compound  symmetry  method  remark  formation energy per atom [eV atom⁻¹]
Sr4MgS5  I4/mmm  TPSS  doubtful: it includes the strain energy of another functional's geometry  -2.04
trigonal CsRbPdSi₂  P3m1  HSE06  -  -0.06
KRb5Ag2Br4  C2/m  PET-MAD-S 1.6 (machine-learned potential)  -  -1.30
orthorhombic ordered In₀.₈₇₅Al₀.₁₂₅As  Pmmm  PET-MAD-S 1.6 (machine-learned potential)  -  -0.15
orthorhombic Co₂Pt₂Fe  Imm2  r2SCAN  doubtful: it includes the strain energy of another functional's geometry  -0.14
monoclinic ordered NbBr₃.₅Cl₀.₅  Cm  rVV10  -  -1.25
trigonal Hf₄MoSi₃C₈  P3m1  WC  doubtful: it includes the strain energy of another functional's geometry  0.05
rhombohedral HfZr₇C₄P  R3m  LAK  doubtful: it includes the strain energy of another functional's geometry  -0.87
inverse Heusler Fe₂CoSi  F4̄3m  optPBE-vdW  -  -0.31
trigonal Sn₃Ni₂  P3̄m1  PET-OMat-S (machine-learned potential)  -  -0.06
triclinic C₆H₈Cl₄Hg₂N₂  P1̄  r²SCAN+D4  -  -0.31
SrCa2N2  P-3m1  WC  -  -1.03
orthorhombic ordered Mg₀.₄Cd₀.₄Zn₀.₂Te  Imm2  PBEsol  -  -0.55
tetragonal Co₃Ir₄  I4/mmm  SOGGA  doubtful: it includes the strain energy of another functional's geometry  0.05
monoclinic CaHgAs  C2/m  r2SCAN  -  -0.79
orthorhombic ordered Ba₁.₅Sr₀.₅SnO₄  Amm2  LDA  doubtful: it includes the strain energy of another functional's geometry  -2.87